Compound, Space group, Theory, Remark, Result
Zn4Se3S, "P-43m, cubic", r²SCAN, signs depend on the cell's orientation, ionic part of the EO coefficient r41 0.29 pm/V
RhSeF, "P3m1, trigonal", r²SCAN and r²SCAN+rVV10, signs depend on the cell's orientation, ionic part of the EO coefficient r51 -1.32 pm/V; ionic part of the EO coefficient r22 -1.79 pm/V; ionic part of the EO coefficient r13 -1.28 pm/V; ionic part of the EO coefficient r33 -3.63 pm/V
zirconium titanium nickel antimonide Zr2TiNi4Sb4, "I-42m, tetragonal", r²SCAN, signs depend on the cell's orientation, ionic part of the EO coefficient r41 -0.44 pm/V; ionic part of the EO coefficient r63 -0.46 pm/V
half-Heusler TaIrGe, -, r²SCAN, signs depend on the cell's orientation, ionic part of the EO coefficient r41 -0.73 pm/V
strontium scandium aluminum oxide Sr2ScAlO5, "Ima2, orthorhombic", r²SCAN, signs depend on the cell's orientation, ionic part of the EO coefficient r33 -2.00 pm/V; ionic part of the EO coefficient r13 0.73 pm/V; ionic part of the EO coefficient r42 0.16 pm/V; ionic part of the EO coefficient r51 0.14 pm/V; ionic part of the EO coefficient r23 -0.29 pm/V
Cd4SeS3, "Pmn2_1, orthorhombic", r²SCAN and r²SCAN+rVV10, signs depend on the cell's orientation, ionic part of the EO coefficient r33 1.22 pm/V; ionic part of the EO coefficient r23 -0.64 pm/V; ionic part of the EO coefficient r13 -0.64 pm/V; ionic part of the EO coefficient r51 -0.58 pm/V; ionic part of the EO coefficient r42 -0.57 pm/V
AuAsO4, "I-4, tetragonal", r²SCAN, signs depend on the cell's orientation, ionic part of the EO coefficient r51 1.07 pm/V; ionic part of the EO coefficient r41 0.06 pm/V; ionic part of the EO coefficient r13 0.85 pm/V; ionic part of the EO coefficient r63 0.37 pm/V
boron nitride (BN), "Fmm2, orthorhombic", r²SCAN and r²SCAN+rVV10, signs depend on the cell's orientation, ionic part of the EO coefficient r33 -1.30 pm/V; ionic part of the EO coefficient r13 1.25 pm/V; ionic part of the EO coefficient r51 1.24 pm/V; ionic part of the EO coefficient r23 0.25 pm/V; ionic part of the EO coefficient r42 0.14 pm/V
AgAlTeSe, "Cc, monoclinic", r²SCAN and r²SCAN+rVV10, signs depend on the cell's orientation, ionic part of the EO coefficient r42 -0.77 pm/V; ionic part of the EO coefficient r51 0.80 pm/V; ionic part of the EO coefficient r23 -0.51 pm/V; ionic part of the EO coefficient r13 0.54 pm/V; ionic part of the EO coefficient r53 0.20 pm/V; ionic part of the EO coefficient r11 0.30 pm/V
Zn5SeS4, "P3m1, trigonal", r²SCAN, signs depend on the cell's orientation, ionic part of the EO coefficient r33 0.35 pm/V; ionic part of the EO coefficient r13 -0.30 pm/V; ionic part of the EO coefficient r51 -0.27 pm/V; ionic part of the EO coefficient r22 -0.03 pm/V
magnesium zinc tin fluoride MgZnSnF6, "P312, trigonal", r²SCAN, signs depend on the cell's orientation, ionic part of the EO coefficient r22 0.60 pm/V; ionic part of the EO coefficient r41 -0.18 pm/V
CuZn2AlSe4, I-42m, r²SCAN, signs depend on the cell's orientation, ionic part of the EO coefficient r41 0.56 pm/V; ionic part of the EO coefficient r63 0.29 pm/V